Simulation summary

Q: What does optB88-vdW give for the (100) surface of PtSnSe (Pca21) (6.3 Å film)?
A: The ionization potential is 4.6 eV.

Task: estimate the HSE06 hybrid DFT result for Cd1 S3 Se1 Zn3(010) (Cm) (9.8 Å thick layer).
Answer: ionization potential 6.7 eV